Computed values

We ran optB88-vdW//rev-vdW-DF2 on N2H4* → NH2NH* + H* on acac-precovered Ru(0001) (1.9 acac/nm²) (1.59 nm² cell, acac: acetylacetonate) (remark: the same calculation in rev-vdW-DF2 missed its lab check on clean surfaces' barriers; the barrier may be far too high, as the path may not begin at the reactant's lowest pose; any barrier to entering the layer is left out) and found that its transition-state energy referenced to the vapor-phase reactant is -0.79 eV. When NH3* dissociation to NH2* + H* on C6H6/Mo(110) with 1.1 C6H6 species/nm² (1.75 nm² cell) is calculated with r2SCAN+rVV10//rev-vdW-DF2 (remark: the same calculation in rev-vdW-DF2 missed its lab check on clean surfaces' barriers; any barrier to entering the layer is left out), the transition-state energy referenced to the vapor-phase reactant is -0.32 eV.